DFT results

| Compound | Space group | System | Functional | Result |
|---|---|---|---|---|
| C1 N2 Nb2 Ti1 | P-3m1 | - | MACE-MPA-0 (machine-learned potential) | energy of formation -1.1 eV/atom |
| ordered W0.5Mo0.5S0.25Se1.75 | Pm | (001) in-plane biaxial strain of +4.5% | GFN1-xTB (tight binding) | hole mass (harmonic mean over directions) 0.550 m_e; energy relative to the unstrained cell 40.42 meV/atom; mean in-plane stress, positive in tension 7.034 GPa |